Calculated properties

Formula & Space group & Method & Formation energy [eV per atom] \\
\hline
Ba4Sr4PbFe4Sn2O16Cl6 & P-4m2 & r2SCAN+U & -2.43 \\
trigonal Mg3Al2Sb4 (magnesium aluminum antimonide) & #164 & HSE06 hybrid DFT & -0.21 \\
trigonal Ba2O9PbTe3 & #143 & r2SCAN+rVV10 & -1.78 \\
delafossite AgLuO2 & - & r2SCAN meta-GGA & -2.47 \\
CsBaP & P4/nmm & r2SCAN+rVV10 & -0.88 \\
orthorhombic intermetallic Pd5Cu2In2 & #65 & r2SCAN meta-GGA & -0.40 \\
rhombohedral AgCu3O2 (silver copper oxide) & #166 & r2SCAN+U & -0.50 \\
tetragonal intermetallic IrZnIn2 & #136 & r2SCAN meta-GGA & -0.33 \\